crystal	case	theory	remark	net Si growth per cycle (100 °C) [atoms/nm²]	net Ti growth per cycle (100 °C) [atoms/nm²]
thermal ALD of TiSi₂ on Si/Ti-terminated C54-structured TiSi₂(131) (a < b < c) with the dosing sequence Ti(N(CH₃)₂)4 → Si₃H₈	doses: 10 Pa for 2 s then 100 Pa for 10 s, with 5 s purges	a mean-field microkinetic model on optB88-vdW//rev-vdW-DF2 (worse than guessing on published processes)	this model missed its lab check; the model has no sink for the precursor's carbon, so any that stays limits growth; saturation is unsure, as dense layers rebuild the surface; no growth of TiSi2, with solid SiC favoured; that may be false, as this functional puts deposition too far uphill	0.00	0.00